Computed values

Formula & Space group & Case & Method & Result \\
\hline
WCr4Al & F-43m & neutral W vacancy, 24-atom cell, from the pure elements & MACE-MPA-0 (machine-learned potential) & defect formation energy 3.62 eV \\
chalcopyrite cadmium silicon arsenide & - & - & SevenNet-l3i5 (machine-learned potential) & cell volume per atom 24.8 Å³/atom \\
monoclinic Mg₂Au₃Ag₄ & C2/m & - & AM05 & mean density of states in a window of roughly ±0.4 eV centred on EF 0.274 states/eV per atom \\
rhombohedral SrY₃Co & R3̄m & Zn replacing Co (ZnCo), 1 out of 7 & HSE06 & mean density of states in a window of roughly ±0.4 eV centred on EF 1.018 states/eV per atom \\